Calculated properties

The reaction SiH4(g) → SiH3* + H* (dissociative adsorption) at two neighbouring rebonded atoms at a step's foot (bare Si and bare Si) on clean stepped Si(001)-2×1 with rebonded SB steps (periodic surface cell, 4.73 nm²) was studied in r2SCAN+rVV10 (remark: the steps were kept buckled, though a level form with spins is lower in some methods), where its zero-point energy correction to the activation energy from the adsorbed state equals -0.03 eV, its ZPE correction to the apparent activation barrier, measured from the separated reactants equals 0.00 eV and its zero-point correction to E$_{ads}$ before reaction equals 0.03 eV.
The etch step (*O)3SiF + MeOH(g) → (*O)2SiF(OCH3) + *OH (MeOH breaking the Si-O back bond) on amorphous SiO$_2$ surface bearing 4.1 OH per square nanometer (attack on the 1.63 Å bond of the Si with pre-reaction bonds to F (1.58 Å) and O (1.60, 1.61, 1.63 Å), in a cell of 1.45 nm²) was studied in r2SCAN+rVV10 (remark: one patch of a glass that a learned potential made; one site of one small amorphous model; the reference surface relaxed to a lower form; the surface is metastable, as it has a lower form), where its ZPE correction to the activation energy from the adsorbed state equals -0.11 eV, its change in zero-point energy from the separated reactants to the transition state equals -0.04 eV, its ΔZPE for reactant adsorption equals 0.07 eV and its ZPE(product) − ZPE(separated reactants) equals 0.04 eV.